DFT results

- orthorhombic Li2HgSiSe4 [Pmn21]: PBEsol volume 23.8 Å³ per atom